Calculated properties

Calculations on SrNiSi(001) (space group P213) (film thickness 9.4 Å) with r2SCAN yield an average nearest-neighbor distance ⟨dNN⟩ of 2.439 angstrom, a film thickness measured between the outermost atomic centers of 8.035 angstrom and a minimum nearest-neighbour distance of 2.171 angstrom. With r2SCAN, we obtain for Ba2La4As3N2(101) (space group I4/mmm) (film thickness 9.5 Å) an average nearest-neighbor distance ⟨dNN⟩ of 2.639 angstrom, a film thickness measured between the outermost atomic centers of 8.992 angstrom and a minimum nearest-neighbour distance of 2.216 angstrom.